First-principles data

La2NiGa8 (space group P4/mmm) by r²SCAN -> La 5d orbital occupancy per atom 2.6, centre of gravity of the occupied La 5d states with respect to the Fermi energy -2.69 eV, La 4f orbital occupancy per atom 0.2, centre of gravity of the occupied La 4f states with respect to the Fermi energy -1.50 eV, Ni 3d orbital occupancy per atom 8.8, centre of gravity of the occupied Ni 3d states with respect to the Fermi energy -2.32 eV
orthorhombic Bi2CuTiS5 (space group Cmc21) by r2SCAN+rVV10 -> Drude plasma energy ħΩ_p 1.70 eV, v_F,rms 2.67 ×10⁵ m/s, ρλ 50.1 ×10⁻¹⁶ Ω m², smallest intraband plasma frequency 1.08 eV, maximum Drude plasma frequency 2.25 eV, best-axis ρλ 27.6 ×10⁻¹⁶ Ω m²
orthorhombic Fr2NiPo2 (space group Immm) by r2SCAN+rVV10 shifted to the HSE06 gap -> RI at 589 nm (along a) 6.09, refractive index along the b axis at 589 nm 3.62, refractive index along the c axis at 589 nm 2.39
hexagonal Sr2NiZn2As3 (space group P63/mmc) by r²SCAN -> total magnetic moment per atom 0.0 μ_B/atom
CuBrCl3 (space group P-1) by r2SCAN+rVV10 -> reflectance dip wavelength 520 nm, R_min at the reflectivity dip 14 %
tetragonal Rb3Mn2I2Cl5 (space group I4/mmm) by r2SCAN+U+rVV10 -> Rb 4p orbital occupancy per atom 6.0, occupied Rb 4p band center relative to the valence band maximum -9.35 eV, Mn 3d orbital occupancy per atom 5.2, occupied Mn 3d band center relative to the valence band maximum -3.01 eV, I 5p orbital occupancy per atom 5.7, occupied I 5p band center relative to the valence band maximum -0.65 eV
Zr6C3O2N (space group C2/m) by r²SCAN -> unscreened free-carrier plasma energy ħω_p 4.82 eV, lowest bare plasma energy over all polarisations 3.70 eV, lowest-energy plasmon 16.23 eV, −Re(ε)/Im(ε) at a wavelength of 633 nm 1.2, percentage of solar radiation absorbed by an opaque slab 35 %, T_vis of a 10 nm film 56 %
orthorhombic La5NiZn2 (space group Pbam) by r²SCAN -> ε_2 at 3 eV excluding the intraband (Drude) term 10, ε_2 at 5 eV excluding the intraband (Drude) term 4.9
B2 YbZn by r²SCAN -> ε_2 at 3 eV excluding the intraband (Drude) term 11, ε_2 at 5 eV excluding the intraband (Drude) term 4.3
RhPt3Cu (space group P21/m) by r²SCAN -> average net Bader charge per Rh atom 0.18 e, average net Bader charge per Pt atom -0.20 e, average net Bader charge per Cu atom 0.43 e
ScH2Br (space group R-3m) by HSE06 -> calculated E_g 0.9 eV
rhombohedral La2PTe (space group R3m) by r2SCAN+rVV10 -> density of states at the Fermi level with spin-orbit coupling 0.69 per eV per atom
tetragonal V3Al (space group P4/mmm) by r²SCAN -> unscreened free-carrier plasma energy ħω_p 2.76 eV, lowest bare plasma energy over all polarisations 1.49 eV, lowest-energy plasmon 17.72 eV, percentage of solar radiation absorbed by an opaque slab 44 %, T_vis of a 10 nm film 19 %, bandwidth of hyperbolic dispersion 0.00 eV
Y5Ru3 (space group I4/mcm), 99Ru Mössbauer spectrum by r²SCAN -> average Mössbauer isomer shift (IS) referenced to ruthenium metal 0.16 mm/s
monoclinic RbBiCuCl6 (space group C2) by r2SCAN+U+rVV10 -> shortest Cu–Cl distance 2.29 angstrom, shortest Bi–Cl distance 2.62 angstrom, shortest Rb–Cl distance 3.22 angstrom
K2Tl2SnO6 (space group C2/m) by r²SCAN -> average net Bader charge per K atom 0.85 e, average net Bader charge per Tl atom 1.54 e, average net Bader charge per Sn atom 2.47 e, average net Bader charge per O atom -1.21 e
monoclinic C4H12N2S2Zn (space group C2/c) by r2SCAN+rVV10 -> B/G ratio 2.53, longitudinal elastic wave velocity (v_l) 3.16 km s⁻¹, v_t 1.61 km s⁻¹, Debye velocity 1.80 km s⁻¹, Debye characteristic temperature 251 K, minimum lattice thermal conductivity 0.78 W/m·K
tetragonal Sr4FeSnO8 (space group P4/mmm) by r2SCAN+U -> Sr 4d partial density of states at the Fermi level per eV per Sr atom 0.003, Fe 3d partial density of states at the Fermi level per eV per Fe atom 0.12, Sn 5s partial density of states at the Fermi level per eV per Sn atom 0.00, Sn 5p partial density of states at the Fermi level per eV per Sn atom 0.00, O 2p partial density of states at the Fermi level per eV per O atom 0.052
rhombohedral La8Ir3PTe4 (space group R-3m) by r2SCAN+rVV10 -> P 3p orbital occupancy per atom 3.8, centre of gravity of the occupied P 3p states with respect to the Fermi energy -2.55 eV, Te 5s orbital occupancy per atom 1.6, centre of gravity of the occupied Te 5s states with respect to the Fermi energy -11.49 eV, Te 5p orbital occupancy per atom 4.5, centre of gravity of the occupied Te 5p states with respect to the Fermi energy -3.15 eV
tetragonal La2MgAl2 (space group P4/mbm) by r²SCAN -> bandwidth of hyperbolic dispersion 0.00 eV, average interband contribution to Im(ε) in the 800–2500 nm range 34
cubic Y2RhPt (space group Fm-3m) by r²SCAN -> unscreened free-carrier plasma energy ħω_p 6.34 eV, lowest-energy plasmon 10.72 eV, −Re(ε)/Im(ε) at a wavelength of 633 nm 0.63, percentage of solar radiation absorbed by an opaque slab 37 %, T_vis of a 10 nm film 44 %, average interband contribution to Im(ε) in the 800–2500 nm range 21
cubic BaPt4Si12 (space group Im-3) by r²SCAN -> absorption cross section per unit volume of a small sphere in water from 400 to 700 nm 18 μm²/μm³, absorption cross section per unit volume of a small sphere in water from 700 to 1350 nm 5.5 μm²/μm³
hexagonal ordered W0.25Mo0.75Te0.5Se1.5 (space group P-6m2) by r2SCAN+rVV10 shifted to the HSE06 gap -> zero-frequency electronic refractive index 3.73, electronic contribution to the dielectric constant 13.9, index of refraction at 589 nm 4.40, optical birefringence (λ → ∞) 0.783, birefringence (λ = 589 nm) 1.083, absorption threshold for vertical transitions at α = 1 μm⁻¹ 1.39 eV
orthorhombic Y2RhIrSi4 (space group Amm2) by r²SCAN -> real part of the dielectric function at 633 nm -1.9, imaginary permittivity ε″ at 633 nm 14